First-principles data

chromium at the coincidence-lattice interface of molybdenum (110) with the titanium-terminated (111) face of TiN, 1 solute per 0.98 nm², 14:13 surface unit cell match, twist angle 0.8°, TiN strain 0.2% and -2.7%
functional: r2SCAN
remark: this method missed its lab check; an idealized interface, with no sites tried inside the TiN
change in Griffith work of interfacial separation per solute atom (Rice-Wang, negative if embrittling), solute on the TiN fracture surface: 0.06 eV
shift in the work of separation per unit interface area due to segregation, for cleavage leaving the solute on TiN: 0.01 J m⁻²

Fe at the bcc Mo Σ5 (210)[001] symmetric tilt GB, solute coverage of one atom per 0.89 nm²
functional: r2SCAN
remark: only its sign was checked against measurements
free-surface minus interface segregation energy per solute atom (Rice-Wang, negative = embrittling), with the most stable site on either fracture surface: -0.44 eV
areal change in separation energy caused by the solute, for the most favorable site on either fracture surface: -0.08 J m⁻²

Sn-for-Al substitution at the Σ5 (310)[001] symmetric tilt grain boundary in RhAl of CsCl type, solute coverage of one atom per 0.84 nm²
functional: r2SCAN
remark: not checked against measurements
free-surface minus interface segregation energy per solute atom (Rice-Wang, negative = embrittling), with the most stable site on either fracture surface: -0.78 eV
areal change in separation energy caused by the solute, for the most favorable site on either fracture surface: -0.15 J m⁻²
free-surface segregation energy ΔE_seg^FS in RhAl, relative to the solute on a substitutional bulk site, for the most stable site on either fracture surface (negative = segregation favored): -2.38 eV

Mn substituting for Ni at the (111) twin boundary in MnP-type NiSi, one solute atom per 1.14 nm²
functional: RPBE
remark: not checked against measurements; the cut leaves faces that lie above the crystal's plain ones
free-surface minus interface segregation energy per solute atom (Rice-Wang, negative = embrittling), with the most stable site on either fracture surface: 0.37 eV

C at the bcc Ta Σ5 (310)[001] symmetric tilt GB, solute coverage of one atom per 1.04 nm²
functional: PBEsol
remark: only its sign in r2SCAN was checked against measurements; the cut leaves faces that lie above the crystal's plain ones
free-surface minus interface segregation energy per solute atom (Rice-Wang, negative = embrittling), with the most stable site on either fracture surface: 0.39 eV